Simulation summary

TcOsAl2 (P4/mmm, #123) / r2SCAN meta-GGA / formation energy: -0.51 eV per atom
Nb6AuAl (Pm-3, #200) / r2SCAN meta-GGA / formation energy: -0.18 eV per atom
BaPtSi (P213) / r2SCAN with spin-orbit coupling / mean spin splitting at the Fermi level in r2SCAN: 89 meV
MgAlB (F-43m, #216) / r2SCAN meta-GGA (remark: only rough, in a semimetal) / ratio of the second-greatest to the greatest of the three principal plasma energies: 1
ZrOSe (Pnma, #62) / r2SCAN meta-GGA / calculated band gap: 1.78 eV
LiMgNiIn (F-43m, #216) / r2SCAN meta-GGA / phonon-limited resistivity at 300 K along the best direction in r2SCAN: 5.65 μΩ cm / ratio of the highest to the lowest resistivity by direction in r2SCAN: 1 / phonon-limited resistivity at 77 K by Ziman's formula in r2SCAN: 0.85 μΩ cm / rise of the phonon-limited resistivity with temperature at 300 K in r2SCAN: 0.372 % per K / Drude lifetime of the electrons at 300 K in r2SCAN: 18.4 fs / plasma energy in r2SCAN: 6.86 eV
PbTe (Pm-3m) / r2SCAN+rVV10 / formation energy: -0.24 eV per atom [experimental value: PbTe (Fm-3m): formation enthalpy -70.7 kJ/mol (298 K)]
ThFe2B6 (Immm) / r2SCAN meta-GGA / net magnetic moment: 0.38 μB per atom